Computed values

mBJ run on ordered ScGa0.5Al0.5S3 (Cm) finished: m_h* (harmonic average over directions) = 1.306 m_0
PBE+D3(BJ) run on ordered Cd0.5Zn0.5Te (P3m1) finished: m_h* (harmonic average over directions) = 0.218 m_0
PBEsol run on tantalum(V) oxide (Pmm2), uniaxial [010] strain of -3.6%, laterally clamped finished: m_h* (harmonic average over directions) = 1.900 m_0, uniaxial stress (tension positive) = -13.48 GPa
GFN1-xTB (tight binding) run on ordered Hf0.25Ti0.75O2 (Cmmm), +2% axial strain in the [100] direction finished: m_h* (harmonic average over directions) = 0.836 m_0, strain energy per atom = 2.824 meV atom⁻¹, uniaxial stress (tension positive) = 4.616 GPa
PBE run on half-Heusler HfNiSi finished: m_h* (harmonic average over directions) = 0.651 m_0
LDA (VWN) run on scandium tantalate (P-4m2) finished: m_h* (harmonic average over directions) = 1.199 m_0
mBJ run on Zn3InScO6 (R3m) finished: m_h* (harmonic average over directions) = 1.576 m_0
revPBE run on MgZnSc4O8 (F-43m) finished: m_h* (harmonic average over directions) = 1.116 m_0
PBE run on Bi3V3N8 (Pm), +2.4% uniaxial strain along [100], other dimensions held finished: m_h* (harmonic average over directions) = 0.739 m_0, strain energy per atom = 1.406 meV atom⁻¹, uniaxial stress (tension positive) = 1.275 GPa
PBE run on LiSbHf2O6 (I-42m), at 4 GPa finished: m_h* (harmonic average over directions) = 1.238 m_0
LDA run on PbGeO2 (Cmc21) (remark: doubtful) finished: m_h* (harmonic average over directions) = 1.970 m_0
PW91+U run on ordered Zn0.5Cd0.5SnO3 (R3) finished: m_h* (harmonic average over directions) = 2.670 m_0
LAK run on YGaN2 (I41/amd) finished: m_h* (harmonic average over directions) = 0.594 m_0
vdW-DF-C09 run on Pb3ZrTi2O9 (Pmm2) finished: m_h* (harmonic average over directions) = 0.482 m_0
PBEsol run on nickel(II) orthosilicate (Fd-3m) (remark: doubtful) finished: m_h* (harmonic average over directions) = 1.462 m_0
PBEsol run on Pb2ZrSnO6 (Pmm2) finished: m_h* (harmonic average over directions) = 0.629 m_0
r2SCAN run on SnWO5 (Pmc21), +2% uniaxial strain along [001] (remark: doubtful: two programs disagree under PBEsol) finished: m_h* (harmonic average over directions) = 5.125 m_0
r²SCAN+rVV10 run on Al4Se3S (Cm), on the lattice of Ga4Se3S finished: m_h* (harmonic average over directions) = 0.484 m_0
SCAN run on BaAl2TiO6 (P4/mmm), on the lattice of SrAl2TiO6 finished: m_h* (harmonic average over directions) = 1.734 m_0
SCAN run on ordered CdSe0.25S0.75 (P-43m) finished: m_h* (harmonic average over directions) = 0.302 m_0
PBEsol run on GeSi2N4 (P21/m), (010)-plane biaxial strain: +0.5% finished: m_h* (harmonic average over directions) = 1.178 m_0
PBEsol run on Rb4CdAsP (R3m) finished: m_h* (harmonic average over directions) = 1.821 m_0, Hill-averaged shear modulus G_H = 6.98 GPa, isotropic Young's modulus in the Voigt–Reuss–Hill (VRH) scheme = 18.11 GPa, C11 = 25.87 GPa, C12 = 9.53 GPa
LDA run on ordered Ga0.375Al0.625As (P3m1), (11-20)-plane biaxial strain: +2.4% finished: m_h* (harmonic average over directions) = 0.149 m_0, strain energy per atom = 12.34 meV atom⁻¹, mean biaxial stress (tension positive) = 3.609 GPa
r2SCAN run on Mg3PAs (Pmm2) (remark: doubtful) finished: m_h* (harmonic average over directions) = 0.415 m_0
PBE run on MgSiO3 (C2/m) finished: m_h* (harmonic average over directions) = 2.775 m_0
GLLB-SC run on Ba2BiTaO6 (Pmm2), uniaxial [001] strain of +3%, laterally clamped (remark: doubtful) finished: m_h* (harmonic average over directions) = 1.268 m_0
PBEsol+D3 run on diindium tritelluride, atomically thin sheet, constrained to the Sb2Te3 lattice (remark: doubtful) finished: m_h* (harmonic average over directions) = 0.238 m_0
PBE run on LiBiTi2O6 (R3), +2% biaxial strain in (0001), no Poisson relaxation finished: m_h* (harmonic average over directions) = 2.562 m_0
BLYP run on ordered In0.6Ga0.2Al0.2N (R3m) (remark: doubtful: the gap is so narrow that the bands may be inverted) finished: m_h* (harmonic average over directions) = 0.140 m_0
r2SCAN run on K2HF (P4/mmm) finished: m_h* (harmonic average over directions) = 1.278 m_0
PBE+D3(BJ) run on chromium dibromide (P-1), (001)-plane biaxial strain: +0.5% finished: m_h* (harmonic average over directions) = 2.226 m_0, largest atomic spin magnetic moment = 3.387 μB, strain energy per atom = 0.121 meV atom⁻¹, mean biaxial stress (tension positive) = 0.286 GPa
PBE+D3(BJ) run on Hf2ZrS6 (C2/m), (001)-plane biaxial strain: -1.5% finished: m_h* (harmonic average over directions) = 0.615 m_0, strain energy per atom = 5.450 meV atom⁻¹, mean biaxial stress (tension positive) = -2.660 GPa